Computed values

Within r2SCAN with HSE06 band edges, Y vacancy in YAlTeO6 (P-31c) (in the growth that favours it most) is found to have a formation energy ΔE_f with the Fermi level at the center of the bandgap of 5.22 eV. Within DFT-r2SCAN, a (11-22) slab of hexagonal Sc5Ga3 (P63/mcm) (Ga-terminated, with 2 Sc beneath) is found to have a scalar surface stress ½ Tr f (positive if tensile) of 0.6 N/m. Within DFT-r2SCAN, the (201) surface of Tb2Cu2In (P4/mbm) (ending in Cu over Tb) is found to have a Δz of surface Cu (positive away from the slab center) of -0.23 Å. Within r2SCAN with HSE06 band edges, Co at the Ta position in M-type holmium orthotantalate (at the allowed chemical potentials that minimize its formation energy) is found to have a formation energy ΔE_f with the Fermi level at the center of the bandgap of 0.65 eV.